First-principles data

Calculations on gaseous PtCl2(cod) (name: dichloro(1,5-cyclooctadiene)platinum) with ωB97X-D3(BJ) yield a zero-point vibrational energy of 5.143 eV.

With ωB97X-D3(BJ), we obtain for gaseous VCl3(OtBu)⁺ (singlet, cation of: (tert-butoxo)trichlorovanadium) a zero-point vibrational energy of 3.570 eV.

With ωB97X-D3(BJ), we obtain for gaseous Y(vinyl)3⁻ (doublet, anion of: trivinylyttrium) a zero-point vibrational energy of 3.250 eV.